Calculated properties

| Crystal | Case | Theory | Remark | Quadrupole coupling C_Q of ¹¹⁵In [MHz] |
|---|---|---|---|---|
| low-density a-InGaZnO4 model with ρ = 5.24 g·cm⁻³ | In atom (bonded to 5 O at 2.03 to 2.54 Å), pristine structure from quench run 8 | r2SCAN with semicore states | such values missed their lab check, which had only other elements; a learned potential made the glass | -286 |